DFT results

Q: What does DFT-r2SCAN give for Ba4Rh (Cmce)?
A: The density is 4.10 g/cm³, the energy above competing phases is 1 meV/atom, the cohesive energy is 2.91 eV/atom and the states at Fermi level is 0.70 per eV per atom.

Task: estimate the DFT-r2SCAN result for MoFeSi (Pnma).
Answer: density 7.63 g/cm³, energy above competing phases 31 meV/atom, cohesive energy 5.29 eV/atom and states at Fermi level 0.52 per eV per atom

Q: What does r2SCAN+rVV10 give for Bi3AsSe3 (P2_1/m)?
A: The density is 7.49 g/cm³, the energy above competing phases is 59 meV/atom and the cohesive energy is 2.95 eV/atom.

Task: estimate the DFT-r2SCAN result for TaIrSi (Pnma).
Answer: density 15.14 g/cm³, energy above competing phases -172 meV/atom, cohesive energy 7.46 eV/atom and states at Fermi level 0.17 per eV per atom